Calculated properties

[r2SCAN+rVV10//rev-vdW-DF2] reaction Rh(EtCp)(cod)(g) → Rh(s) + 39/4 C(s) + 21/4 CH4(g), cod: 1,5-cyclooctadiene (remark: this method missed its lab check, putting depositions too far uphill): electronic reaction energy = -5.55 eV, reaction free energy with each gas at 1 bar (200 °C) = -8.59 eV, reaction free energy with each gas at 1 bar (300 °C) = -9.15 eV, reaction free energy with each gas at 1 bar (400 °C) = -9.69 eV
[optB88-vdW//rev-vdW-DF2] reaction TaBr5(g) + 9 SiH3Cl(g) → TaSi2(s) + 5/2 SiBr2(g) + 9/2 SiCl2(g) + 27/2 H2(g) (remark: this method missed its lab check, putting depositions too far uphill): electronic reaction energy = 8.17 eV, reaction free energy with each gas at 1 bar (200 °C) = 1.21 eV, reaction free energy with each gas at 1 bar (300 °C) = -0.08 eV, reaction free energy with each gas at 1 bar (400 °C) = -1.38 eV